First-principles data

formula & space group & system & functional & result \\
\hline
In$_3$BiSe$_6$ & P2$_1$/m, No. 11 & Hf incorporated on the Bi sublattice ($\mathrm{Hf_{Bi}}$), 1 in 4 & r2SCAN+D3(BJ) & lattice constant a 11.04 Å; lattice constant b 4.057 Å; lattice constant c 13.12 Å; mean distance from the doped site to its 7 nearest neighbours 2.774 Å; change in volume per atom 0.128 % \\
AgBS$_2$ & R3c, No. 161 & - & PBEsol & lattice constant a 15.35 Å; lattice constant c 7.121 Å \\
Sn$_6$SiO$_8$ & I$\bar{4}$m2, No. 119 & - & HSE06 & lattice constant a 7.339 Å; lattice constant c 10.38 Å \\
Br6GeScTl & P312, #149 & substitutional Pb impurity at the Tl site (Pb(Tl)), 1-in-6 replacement & r2SCAN & lattice constant a 7.113 Å; lattice constant c 6.982 Å; mean distance from the doped site to its 6 nearest neighbours 3.107 Å; change in volume per atom -1.696 % \\
MnCu$_3$LiS$_4$ & P$\bar{4}$3m, No. 215 & - & PBEsol & lattice constant a 5.363 Å \\
UReB3 & P63/mmc & La substituting for U, 1 in 6 & r2SCAN & lattice constant a 5.102 Å; lattice constant c 5.112 Å; mean distance from the doped site to its 12 nearest neighbours 2.732 Å; change in volume per atom 1.923 % \\
AgLaMg$_2$ & F$\bar{4}$3m, No. 216 & K incorporated on the La sublattice ($\mathrm{K_{La}}$), 1 in 8 & r2SCAN & lattice constant a 7.353 Å; mean distance from the doped site to its 8 nearest neighbours 3.203 Å; change in volume per atom 1.273 % \\
TaLa$_2$KO$_6$ & R3, No. 146 & Mo incorporated on the Ta sublattice ($\mathrm{Mo_{Ta}}$), 1 in 4 & HSE06 & lattice constant a 6.075 Å; lattice constant c 14.38 Å; mean distance from the doped site to its 6 nearest neighbours 1.974 Å; change in volume per atom -0.693 % \\